DFT results

Calculations on NaBaSc(BO3)2 [R-3, no. 148] with r²SCAN shifted to the HSE06 gap yield a refractive index at long wavelengths of 1.73, an electronic permittivity of 3.00, a refractive index at 589 nm of 1.75, a birefringence at long wavelengths of 0.061, a birefringence at 589 nm of 0.065 and a Abbe number of 52.
Calculations on C14H16F2N2O3 [P-1, no. 2] with r²SCAN+rVV10 yield a nearest neighbours (C–H) of 1.08 Å, a nearest neighbours (C–O) of 1.21 Å, a nearest neighbours (C–F) of 1.35 Å and a nearest neighbours (C–N) of 1.36 Å.
With r2SCAN meta-GGA, we obtain for Hf2Mn [C2/m, no. 12] an energy of formation of -0.01 eV per atom.
With r2SCAN meta-GGA, we obtain for Rb3LiPtO4 [C2/c, no. 15] an energy above hull of 0.0 meV/atom, a cohesive energy of 3.68 eV/atom, a density of 5.36 g/cm³ and a formation energy with spin-orbit coupling of -1.375 eV/atom.
Calculations on Cs3TlTe4 [Immm, no. 71] with r²SCAN+rVV10 yield an energy of formation of -0.81 eV per atom.
With r²SCAN+U, we obtain for MgFe2O2(BO3) [Pbam, no. 55] an elastic constant (C44) of 42.5 GPa, an elastic constant (C55) of 60.2 GPa and an elastic constant (C66) of 105 GPa.
Calculations on KLa2NbO6 [C2/m, no. 12] with r²SCAN with spin–orbit coupling yield a r2SCAN gap with the coupling of 4.22 eV.
Calculations on Ta3ZnC2 [P63/mmc, no. 194] with r2SCAN meta-GGA yield a mean Bader basin volume (Ta) of 13.1 Å³, a mean Bader basin volume (Zn) of 17.7 Å³ and a mean Bader basin volume (C) of 11.2 Å³.
With r2SCAN meta-GGA, we obtain for Ta10Ge7 [P-31m, no. 162] a width of hyperbolic range of 0.00 eV and a mean interband ε2 from 800 to 2500 nm of 45.
With r2SCAN meta-GGA, we obtain for Rb2RhF6 [P-3m1, no. 164] (remark: elastically unstable) a density of 4.45 g/cm³.
With r²SCAN+U+rVV10, we obtain for K2NiI4 [P-1, no. 2] a sizes of spin moments (with spin-orbit coupling, Ni) of 1.57 μB.
Calculations on Y2ScCu3Ga4 [P-4m2] with r2SCAN meta-GGA yield a mean Bader basin volume (Y) of 16.3 Å³, a mean Bader basin volume (Sc) of 12.0 Å³, a mean Bader basin volume (Cu) of 18.2 Å³ and a mean Bader basin volume (Ga) of 20.6 Å³.
With r2SCAN meta-GGA, we obtain for La3Rh7P2 [Cmmm, no. 65] an elastic constant (C11) of 210 GPa, an elastic constant (C12) of 127 GPa, an elastic constant (C13) of 111 GPa, an elastic constant (C22) of 206 GPa, an elastic constant (C23) of 113 GPa and an elastic constant (C33) of 200 GPa.
With r²SCAN+U, we obtain for SrMnF4 [I4/mcm, no. 140] a net moment of 0.00 μB per atom.
With r²SCAN+U, we obtain for BiCr2GeO8 [Cmmm, no. 65] an interband ε2 (3 eV) of 2.7 and an interband ε2 (5 eV) of 4.1.
Calculations on Cs3PaNp2S6 [C2/m] with r²SCAN+rVV10 yield a largest spin moment within a sphere of 3.72 μB.
With r2SCAN meta-GGA, we obtain for Pd6GaTe [P4/mmm, no. 123] a states at the Fermi level of 0.48 per eV per atom.
Calculations on C10H8Br2CdCl2N2 [P21/c, no. 14] with r²SCAN+rVV10 shifted to the HSE06 gap yield a refractive index at 589 nm (at 26° from a) of 1.66, a refractive index at 589 nm (along b) of 1.93 and a refractive index at 589 nm (at 25° from c) of 1.99.
Calculations on SrLaAuSe3 [P21/m] with r²SCAN+rVV10 yield a mean electron mass of 0.29 electron masses.
With r2SCAN meta-GGA, we obtain for Ba3Al [Cmcm, no. 63] a bulk modulus of 11 GPa.
With r2SCAN meta-GGA, we obtain for FeRhIr3B3 [Pmmm, no. 47] a largest spin moment within a sphere of 3.36 μB.
Calculations on Y7CoCl12 [R-3, no. 148] with r²SCAN+rVV10 yield a mean Bader basin volume (Y) of 15.8 Å³, a mean Bader basin volume (Co) of 31.0 Å³ and a mean Bader basin volume (Cl) of 32.8 Å³.
With r2SCAN meta-GGA, we obtain for La4Mg3Pd [P4/mmm] a mean Bader charge (La) of 0.84 e, a mean Bader charge (Mg) of -0.55 e and a mean Bader charge (Pd) of -1.69 e.
Calculations on LaNiAs2 [P4/nmm] with r2SCAN meta-GGA yield a permittivity at 633 nm (ε1) of -2.6 and a permittivity at 633 nm (ε2) of 12.
Calculations on In2BiTe [Cmcm, no. 63] with r²SCAN+rVV10 yield an electrons per atom (filled shells, In 5s) of 1.3, a band centre from the Fermi level (filled shells, In 5s) of -5.03 eV, an electrons per atom (filled shells, In 5p) of 1.6, an electrons per atom (filled shells, Bi 6s) of 1.7, a band centre from the Fermi level (filled shells, Bi 6s) of -10.85 eV and an electrons per atom (filled shells, Bi 6p) of 3.3.
Calculations on Mo2Co3Rh3 [Amm2, no. 38] with r2SCAN meta-GGA yield a states at the Fermi level of 0.73 per eV per atom.
With r2SCAN meta-GGA, we obtain for NaAuS3 [C2/c, no. 15] a volume of 24.2 Å³ per atom.
Calculations on NdSbTe [P4/nmm, no. 129] with r²SCAN+rVV10 yield a band centre from the Fermi level (filled shells, Te 5s) of -10.61 eV, an electrons per atom (filled shells, Te 5p) of 4.5 and a band centre from the Fermi level (filled shells, Te 5p) of -2.21 eV.
Calculations on BaAlBi2 [Cmcm, no. 63] with r²SCAN+rVV10 yield a unscreened plasma energy of free electrons of 4.20 eV, a least unscreened plasma energy over polarisations of 1.51 eV, a lowest plasmon of 10.58 eV, a sunlight absorbed by an opaque piece of 49 %, a daylight through a 10 nm film of 25 % and a width of hyperbolic range of 0.44 eV.
Calculations on Sc3HfZr4N8 [R-3m, no. 166] with r2SCAN meta-GGA yield a daylight through a 10 nm film of 84 %, a width of hyperbolic range of 0.00 eV and a mean interband ε2 from 800 to 2500 nm of 8.2.
Calculations on BaCr2AsO10 [P-1, no. 2] with r2SCAN meta-GGA yield a bulk modulus of 36 GPa.
With r2SCAN meta-GGA, we obtain for CaSnB2S6 [R-3, no. 148] a shear modulus of 26.5 GPa, a Young's modulus of 68.7 GPa, a Poisson ratio of 0.29, a density of 2.93 g/cm³, a hydrostatic bulk modulus of 53.0 GPa and a universal anisotropy index of 0.85.